compound & symmetry & case & functional & remark & mean outward shift of the defect site's first shell of neighbours [Å] & largest shift of a host atom [Å] \\
\hline
CuAu₃La₂ & Pmm2 & neutral Cu-site vacancy, supercell of 24 atoms & r2SCAN & - & -0.051 & 0.068 \\
AlGa₂In₂As₅ & I-4m2 & neutral Ga-site vacancy, supercell of 30 atoms & r2SCAN & - & -0.159 & 0.268 \\
Pb₃Fe₂TaO₉ & P-3m1 & neutral Fe-site vacancy, supercell of 30 atoms & r2SCAN & - & 0.188 & 0.836 \\
Zn₇S₂Te₅ & R3m & neutral S-site vacancy (site 1 of 2), supercell of 42 atoms & r2SCAN & - & 0.118 & 0.809 \\
AuCoO2 & R-3m & neutral Co vacancy, 28-atom cell & r2SCAN & - & 0.144 & 0.151 \\
Cs2Hg3Se4 & C2/m & neutral Se-on-Hg antisite (next to 2 Se), 36-atom cell & PBEsol & - & -0.274 & 0.421 \\
ScInN₂ & Pmc2₁ & neutral antisite In on the Sc sublattice, supercell of 32 atoms & r2SCAN & - & 0.055 & 0.091 \\
Ga₄AuPd₃Sr₂ & P-4m2 & neutral Sr-site vacancy, supercell of 30 atoms & r2SCAN & - & -0.041 & 0.162 \\
Ba2Pt4NiGe3 & P-4m2 & neutral Ge vacancy (4-fold site), 30-atom cell & r2SCAN & - & 0.209 & 0.210 \\
Rh₄MnTi₃ & P4/mmm & neutral Ti-site vacancy (next to 8 Rh and 6 Ti), supercell of 32 atoms & PBEsol & not the ground state & -0.037 & 0.196 \\
In8Te2Se3S3 & Pm & neutral In vacancy (site 4 of 8), 32-atom cell & r²SCAN+D3(BJ) & - & -0.344 & 1.733 \\
CdZn3S2Se2 & R3m & neutral Se vacancy (next to 1 Cd and 3 Zn), 32-atom cell & r2SCAN & - & -0.231 & 0.926 \\
Ga3Al2P4Sb & Imm2 & neutral Ga-on-Al antisite (next to 2 P and 2 Sb), 50-atom cell & HSE06 & - & -0.001 & 0.013 \\
Cu₆NiPt & C2/m & neutral antisite Pt on the Cu sublattice (next to 8 Cu, 1 Ni and 3 Pt), supercell of 32 atoms & r2SCAN & - & 0.037 & 0.081 \\
InGa4Al2As7 & R3m & neutral Ga vacancy (site 3 of 4), 42-atom cell & r2SCAN & - & -0.190 & 0.257 \\
Fe₄MnTi & F-43m & neutral Fe-site vacancy, supercell of 24 atoms & PBEsol & doubtful & -0.078 & 0.082 \\
CdO & I4/m & neutral O vacancy, 24-atom cell & r2SCAN & - & -0.151 & 0.366 \\
V₂Mn₂O₇ & P-1 & neutral O-site vacancy (4-fold site), supercell of 66 atoms & r2SCAN & - & 0.197 & 0.675 \\
ZrHf₃C₄ & Pm-3m & neutral Zr-site vacancy, supercell of 32 atoms & r2SCAN & doubtful: the cell's symmetry or starting geometry may have kept it from a lower structure & 0.089 & 0.089 \\
HgCdSeTe & P3m1 & neutral antisite Hg on the Te sublattice (next to 1 Cd and 3 Hg), supercell of 32 atoms & r2SCAN & - & -0.038 & 1.606 \\
Zn₄Au₃RhLa₂ & P-4m2 & neutral antisite La on the Zn sublattice (site 2 of 3), supercell of 30 atoms & r2SCAN & - & 0.235 & 0.238 \\
V6CoPd & Pm-3 & neutral Pd-on-Co antisite, 32-atom cell & r2SCAN & - & 0.066 & 0.071 \\
AlGaSb₂ & Pmm2 & neutral antisite Al on the Sb sublattice (site 1 of 6), supercell of 24 atoms & r2SCAN & - & -0.072 & 0.096 \\
GaTi₄SiC₂ & P-6m2 & neutral antisite Si on the C sublattice, supercell of 32 atoms & r2SCAN & - & 0.173 & 0.192 \\
CaCu4In & F-43m & neutral Ca vacancy, 24-atom cell & r2SCAN & - & -0.095 & 0.367 \\
MgPbSSe & P-6m2 & neutral Pb-on-Se antisite, 32-atom cell & r²SCAN+rVV10 & - & 0.172 & 0.540 \\
Ti₂Zr₂HfN₅ & Immm & neutral Zr-site vacancy, supercell of 50 atoms & r2SCAN & - & 0.060 & 0.135 \\
MgCu6Zn6 & P6/mmm & neutral Mg-on-Zn antisite (15-fold site), 39-atom cell & r2SCAN & - & 0.022 & 0.059 \\
Al₄Ga₄N₇P & Cm & neutral antisite Ga on the Al sublattice (site 4 of 4), supercell of 32 atoms & r2SCAN & - & 0.045 & 0.053 \\
Al₇GaN₈ & Amm2 & neutral N-site vacancy (site 1 of 6), supercell of 48 atoms & r2SCAN & - & -0.018 & 0.189 \\
Ca2Ag4Al5 & Fmmm & neutral Ca vacancy, 33-atom cell & r2SCAN & - & -0.049 & 0.195 \\
Nb₄Ta₂As₃P₃ & Imm2 & neutral Ta-site vacancy (next to 2 As and 4 P), supercell of 48 atoms & r2SCAN & - & -0.024 & 0.105 \\